Calculated properties

[PW91] platinum nickel silicide PtNiSi in No. 156: density of states N(E) averaged over approximately EF ± 0.2 eV = 0.391 states/eV per atom
[DFT-LDA] copper nickel iodide CuNi3I8 in No. 12, sheet, 1 monolayer: density of states N(E) averaged over approximately EF ± 0.2 eV = 0.600 states/eV per atom, spin polarization ratio near the Fermi energy = 26.63 %, maximum spin magnetic moment on a single atom = 1.093 μB
[MS2] scandium tantalum boride ScTaB2 in No. 31: density of states N(E) averaged over approximately EF ± 0.2 eV = 0.489 states/eV per atom
[DFT (PBE)] PdFe intermetallic in No. 166, (11-20) face, 8.1 Å thick film: density of states N(E) averaged over approximately EF ± 0.2 eV = 0.879 states/eV per atom, spin polarization ratio near the Fermi energy = -69.22 %, maximum spin magnetic moment on a single atom = 3.024 μB